Computed values

harmonic transition-state theory on RPBE//rev-vdW-DF2 predicts that the reaction CH2CHCH* → CH2CCH* + H* on Al/Rh-terminated RhAl(110) precovered with 5.9 Al(CH3) per nm² (1.01 nm² cell) (remark: an adsorbed state may be short-lived; the barrier may be far too high, as the path may not begin at the reactant's lowest pose; the layer rearranges into a higher form than its reference, and a lower one may exist; only an estimate, as no saddle converged) has a log10 of the reverse rate constant in s⁻¹ at 300 °C, per site at unit coverages of 6.7. HSE06 gives an extra O atom at an interstitial site in a stack of monoclinic HfO2(001) between Ti3AlC(001) electrodes (in m-HfO2, 4.7 Å from the electrode surface plane at interface 1, areal density 7.5×10¹³ cm⁻²) (remark: one site in one model; the defect moves or rebonds away from this site; includes a wider rearrangement of the stack; run without spin; only one void was searched; not checked against measurements) a formation energy at the Fermi energy of the electrode, using the O2 molecule as the chemical potential reference of -5.44 eV. rev-vdW-DF2 gives the splitting of surface-bound SiHCl3 into surface-bound SiHCl2 and Cl on the Ni/Si-terminated (111) face of NiSi already carrying 2.6 PF3 adsorbates per square nanometer (cell cross-section 1.16 nm^2) (remark: this method missed its lab check on clean surfaces' barriers; the layer rearranges into a higher form than its reference, and a lower one may exist; the saddle is mainly another motion than the bond's breaking; it binds differently on the clean surface) a ΔEa,app (covered − clean), with gas-phase reference states of 0.04 eV. r2SCAN ΔSCF on r2SCAN+rVV10 geometries predicts that an Al atom (in C2H6Al; bonded to 2 C, and to 2 O of the surface) of the adsorbed product of the step O-H* + AlMe3 → O-AlMe2* + CH4 on GaN(0001), with OH on three in four of the top Ga atoms and H2O on the rest (coverage 0.95 per nm²) (remark: its lab check passed, but had no case like this; the slab has an unscreened polarization field; the surface is metastable, as it has a lower form; the slab's own field lowers the top's lines by roughly 0.2 eV against the substrate's; its calibration, in a metal, may not carry over; the product may have lower forms) has a BE(Al 2p3/2) relative to E_vac of the surface prior to adsorption (single-line experimental calibration) of 78.27 eV. r2SCAN predicts that the hydrogen–aluminum complex (H_i–Al_Ti) in tetragonal strontium titanate (I4/mcm) (charge state 0) (remark: such values missed their lab check) has an O 1s binding-energy shift from the defect-free crystal in the initial-state approximation (average of 2 atoms 3.6 Å from the defect center) of -0.03 eV, an O 1s XPS binding energy shift from the pristine host (initial-state approximation, one atom 3.8 Å away from the defect center) of -0.04 eV and an O 1s XPS binding energy shift from the pristine host (initial-state approximation, one atom 4.9 Å away from the defect center) of 0.37 eV. HSE06-D3//r2SCAN+rVV10 gives NH2 adsorbed on α-Al2O3(0001) fluorinated to 5.1 terminal (μ1) F and 5.1 bridging F per nm² (not dissociated, surface concentration 0.73E14 cm-2) (remark: not checked against measurements) an adsorption energy E_ads (negative = exothermic) of -1.38 eV. BEEF-vdW on rev-vdW-DF2 geometries predicts that an ordered monolayer of the carboxylic acid C7H5F9O2 (R-COOH → RCOO* + H*, R = 1H,1H,2H,2H-perfluorohexyl, H* on a surface anion) on unpassivated (110) face of rutile-structured TiO2 (3.49 molecules/nm², 2 per cell) (remark: not checked against measurements; sensitive to the slab's thickness; protons moved, so the layer isn't quite the equation's product) has an energy of reaction per attached molecule starting from the unfunctionalised substrate and the gas (negative if downhill) of -1.64 eV. HSE06 gives Co on Ge's site in rutile GeO2 (P42/mnm) (charge -2, spin 3/2, about D2h symmetry, nucleus: Ge with 6 O at 1.81 to 1.93 Å, 2.84 Å from the atom with the most spin, mean of 2 alike) (remark: the isotropic part lacks core polarization) a ⁷³Ge principal hyperfine coupling constant of smallest magnitude of 2.05 MHz, a ⁷³Ge principal hyperfine coupling constant of intermediate magnitude of 2.30 MHz and a principal component of A(⁷³Ge) with the largest absolute value of 2.39 MHz. HSE06-D3(BJ)//r2SCAN+rVV10 gives the etch step *SbH + HCl(g) → Cl (on 1 Ga) + *SbH-H (HCl splitting its H-Cl bond; once the site has reacted with 1 HCl) on (110) face of GaSb with no preadsorbed species (supercell cross-section 1.58 nm²) (remark: not checked against measurements) a reaction barrier measured from the adsorbed initial state of 0.84 eV, an E(TS) − E(separated reactants) of 0.18 eV and a backward activation energy Ea,b of 0.63 eV. RPBE on rescaled r2SCAN geometries predicts that a free-standing 0.46 nm thick (111) film of Mo (Im-3m) (5 atomic layers, 300 K, current along [1-21]) (remark: not checked against measurements; very sensitive to the Fermi level) has a width-normalized ballistic conductance at ΔEF = +0.1 eV of 1.05 G₀/nm. r2SCAN+rVV10 on r2SCAN geometries predicts that Ag dissolved interstitially in low-k organosilicate glass (SiCOH) with two CH3 groups for every three Si (total charge -1, EF halfway between the band edges, sample mean over cells with the metal at each cell's lowest-energy site) (remark: not checked against measurements; the glass is a bond-switching model) has a heat of solution relative to bulk Ag of 4.14 eV and an incorporation energy relative to an isolated Ag atom of 0.97 eV. harmonic transition-state theory on rev-vdW-DF2 gives the reaction Al(CH3)3* → Al(CH3)2* + CH3* on Al-terminated RuAl(100) precovered with 1.9 tmm per nm² (1.07 nm² cell, tmm: trimethylenemethane) (remark: this method missed its lab check on clean surfaces' barriers) a log10 of the reverse rate constant in s⁻¹ at 300 °C, per site at unit coverages of 5.3. ωB97M-V/C-PCM//B3LYP-D4 gives the aqueous TaO(OH)2-OTaO(OH)2 + HF + H3O⁺ reaction (Ta–O cleavage, Ta2O5 cluster model) (3 extra explicit H2O, [preassociated etchant] = 1 M, via initial coordination of the entering group to the metal) (remark: this method missed its lab check; includes the metal's uptake of water; the metal may hold too few waters; forms with a further bridge, which can be much lower, were left out) a ΔGRC relative to isolated reactants (T = 25 °C) of -160.1 kJ/mol. r2SCAN ΔSCF on r2SCAN+rVV10 geometries predicts that a Cl atom (bonded to W) of intact adsorbed WCl6 on monoclinic HfO2(-111) hydroxylated to 2.3 bridged and 2.3 terminal OH groups/nm² (adsorbed at an areal density of 0.76/nm²) (remark: not checked against measurements; at best metastable, as a reacted form is lower; a bond of the surface opens; less sure, as electrons probably drifted into a level that the hole pulls down) has a chemical shift ΔEb of the chlorine 2p3/2 binding energy relative to chlorine bonded to tungsten in WCl6 vapour of -2.07 eV and a Cl 2p3/2 BE shift due to final-state effects, referenced to Cl bound to W in WCl6 vapor of -0.95 eV. r2SCAN on r2SCAN+rVV10 geometries gives the adsorbed product of the step O-H* + O-Ta(NtBu)(NEt2)2* → (O)2Ta(NtBu)(NEt2)* + HNEt2 (earlier: Ta(NtBu)(NEt2)3 binds at O-H and loses NEt2 as HNEt2) on am-Ta2O5 with a surface OH concentration of 4.7 per nm² (adsorbed at an areal density of 0.79/nm²) (remark: one small patch, and a learned potential made the glass; the surface is metastable, as it has a lower form; the product may have lower forms) a vacuum level with the adsorbate relative to that of the adsorbate-free surface of 0.23 eV. PBEsol on HSE06 geometries predicts that the chromium–gallium complex (Cr_i–Ga_Si) in silicon-I (charge 0, spin 5/2, about C3v symmetry, nucleus: Si with 4 Si at 2.32 to 2.42 Å and 1 Cr at 2.50 Å, 2.5 Å from the atom with the most spin, mean of 3 alike) has a N↑ − N↓ in the atom's Voronoi cell of 0.126 electrons. r2SCAN+rVV10 gives a gain peak (mostly the O-H stretch of hydrogen-bonded OH bonded to Si; the higher in wavenumber of 2 such) in the infrared difference spectrum (after less before, reacting groups only, field normal to the surface, 20 cm-1 line width) of the step O-H* + O-Hf(OH)3* → (O)2Hf(OH)2* + H2O (earlier: HfCl4 binds at O-H and loses Cl as HCl, then H2O replaces the grafted group's Cl with OH, releasing HCl (three times)) on amorphous SiO2 surface model (OH coverage = 4.1 nm⁻²) (supercell cross-section 1.5 nm²) (remark: not checked against measurements; one small patch, and a learned potential made the glass; the product may have lower forms) an increase in infrared intensity per cell (equivalent single line of the same height) of 8.4 km/mol. r2SCAN gives Cu substituting for Si at the coincidence interface of tetragonal MoSi2(110) with bcc Ta(110) (substituting on the most open Si site, one solute atom per 1.06 nm², matched at 3:7 surface cells, rotated by 24.7°, Ta strained by 1.4% and -3.1%) (remark: not checked against measurements; an idealized interface, with no sites tried inside the Ta) a solute segregation energy, referenced to a substitutional site in bulk MoSi2 (negative values favour segregation) of -0.22 eV. r2SCAN gives an O atom (bonded to 3 In; 3.45 Å from the defect) at interstitial H (charge -1; as H on metal; nearest metals Zn at 1.6 Å, In at 1.9 Å, Ga at 2.8 Å, In at 2.9 Å and Ga at 3.0 Å) in amorphous indium gallium zinc oxide with an atomic ratio of In:Ga:Zn = 4:1:1 (remark: not checked against measurements; a learned potential made the glass; usually not the lowest form at this charge; includes a lasting rearrangement of the glass; without the cell's charged background, about 0.2 eV higher per unit of positive charge; with the core hole its sign may differ) an initial-state chemical shift of the O 1s binding energy from its mean in the defect-free film of -0.74 eV and an initial-state chemical shift of the O 1s XPS binding energy from the same atom's defect-free value of 0.07 eV. RPBE on rescaled r2SCAN geometries predicts that an unsupported (112) film with a thickness of 1.13 nm, made of niobium arsenide (NbAs) (I4_1md) (asymmetric slab of 10 atomic layers, ordered F adlayer (3.2 atoms/nm²) on the Nb-terminated top surface) (remark: not checked against measurements) has an adsorption energy per F atom relative to ½ F2 (negative = bound, no ZPE) of -4.37 eV. ωB97M-V/SMD//B3LYP-D4 gives the cleavage of the Hf–O bond of the hafnium silicate cluster model HfF3-OSi(OH)3 by OH⁻ in water (hydrolytic pathway, 1 M etchant, 3 added explicit waters) (remark: this method missed its lab check; the change with temperature is unreliable; the metal has fewer neighbors than in many solids, so may react far more easily than its film; the metal may hold too few waters; ωB97M-V's barriers on metals are below measured ones; forms with a further bridge, which can be much lower, were left out) an activation free energy at 80 °C (largest rise from the reactants or any earlier minimum) of 51.1 kJ/mol and a base-10 logarithm of the per-bond Eyring rate in s⁻¹ at 80 °C and an etchant concentration of 1 mol L⁻¹ of 5.3. PBEsol (partly with r2SCAN force constants) + T-matrix predicts that a tungsten substitutional on indium (W_In) in wurtzite indium nitride (P6_3mc) (charge state +3) (remark: not checked against measurements; the defect's scattering is probably a little low; a charged defect's resonance can depend on the cell's size; from a small supercell, whose images affect the defect strongly; the host's gap nearly or wholly closes in this functional) has a first (lowest) phonon-scattering resonance frequency, from phase shifts, whether sharp or broad of 4.8 THz. RPBE on r2SCAN geometries predicts that Ga migration by the interstitial mechanism in Ta2N (P-31m) (remark: not checked against measurements) has a migration barrier within the (001) plane of 1.57 eV, a migration barrier in all three dimensions of 2.75 eV, a solution energy at the highest saddle point, relative to bulk Ga of 7.07 eV, an energy of the true interstitial relative to the lowest-energy configuration, in which it occupies a host site of 0.26 eV and a direct interstitial hopping barrier (no intermediate substitutional configuration) of 1.31 eV. r2SCAN+rVV10//rev-vdW-DF2 gives CH3CH2C* dissociation to CH3CHC* + H* on the Ti5Si3(0001) surface exposing both Si and Ti (remark: not checked against measurements; run without spin, with rev-vdW-DF2's change with spin added; the program warned about an electronic state) a ΔE of reaction with adsorbates at infinite separation of -0.88 eV. r2SCAN+rVV10//rev-vdW-DF2 gives atomic I adsorbed on Co/Si-terminated CoSi(100) precovered with 20.5 Co per nm² (1.17 nm² cell) (remark: the same calculation in rev-vdW-DF2 missed its lab check on clean surfaces; the energy of spin polarization is rev-vdW-DF2's; the slab's lower magnetic state isn't used) an E_ads (negative if bound) of -3.59 eV. transition-state theory on r2SCAN+rVV10 predicts that the reaction Cl* + SiMe3* → SiMe3Cl (ligand's removal by a reducing agent's fragment; following SiMe3Cl → SiMe3* + Cl*; the grafted Si is bonded to three Ta of the surface) on Ta(110) surface, no adsorbates or surface termination groups (periodic surface cell, 1.23 nm²) (remark: not checked against measurements; the products lie above the transition state) has a log10 k (k in s⁻¹) at 100 °C of -18.5, a log10 k (k in s⁻¹) at 200 °C of -11.7, a log10 k (k in s⁻¹) at 300 °C of -7.3 and a log10 k (k in s⁻¹) at 400 °C of -4.2. r2SCAN predicts that vanadium impurity at the (11-21)[1-100] symmetric tilt boundary in hexagonal close-packed ruthenium (one solute per 0.84 nm² of GB, occupying the Ru site that is most compressed) (remark: this method missed its lab check) has an impurity segregation energy with respect to the substitutional position in bulk Ru (negative = attractive) of -0.11 eV. r2SCAN predicts that a Ge dangling bond (backed by two Si and one Ge) near the interface of SiO2 on relaxed Si0.75Ge0.25(001) (1.4 Å into the Si0.75Ge0.25 from interface 1, total charge 0, reaction: Ge• + H2O → Ge-OH + H) (remark: one path at one site in one model; the released atom ends up bonded, not free; the products have a lower arrangement; not checked against measurements) has an EFS relative to neutral DB + H2O(g) of 0.88 eV. r2SCAN+rVV10 on rescaled rev-vdW-DF2 geometries gives H migration (outward) at TaSi2(10-12) (Si termination) (1.0 H atoms/nm², from the lowest-energy site at a depth of 2.15–4.3 Å to the lowest-energy site within 2.15 Å below the surface) (remark: not checked against measurements; not the effective barrier, as the route passes a lower minimum that would trap the atom) a saddle-point energy relative to the initial site, ZPE not included of 0.39 eV. r2SCAN with half a core hole predicts that an O atom (of a hydroxyl; neighbours In at 2.22 Å (which has 6 O), In at 2.25 Å (6 O), In at 2.37 Å (6 O); H at 0.983 Å; 0.98 Å from the defect) at interstitial H (charge +1; as a hydroxyl; nearest metals In at 2.7 Å, In at 2.8 Å, Zn at 2.8 Å, In at 2.9 Å and In at 3.1 Å) in a-In-Zn-O (cation ratio In:Zn = 2:1) (convolved with a 1 eV broadening function, energies calibrated on the observed peak of ZnO) (remark: not checked against measurements; a learned potential made the glass) has an O K-edge σ_abs at peak 1 of 2 of 0.83 Mb and a maximum cross-section σ_max of O K-edge absorption peak 2 of 2 of 1.49 Mb. RPBE//rev-vdW-DF2 predicts that the reaction Al(iPr-amd)I2* → Al(iPr-amd)I* + I* on Al/Cu-terminated θ-CuAl2(101) (iPr-amd: N,N'-diisopropylacetamidinate) (remark: this method puts whole depositions too far uphill) has a ΔE of reaction with adsorbates at infinite separation of -0.57 eV. r2SCAN gives a dangling bond of Ge3≡Ge• type near the Ge(001)/SiO2 interface (1.1 Å into the Ge from interface 2, total charge +1, reaction: Ge-H → bare Ge + H in a nearby bond) (remark: one path at one site in one model; a carrier stays in the bands, so the reacting atoms have another charge; not checked against measurements) a forward activation energy of 1.89 eV.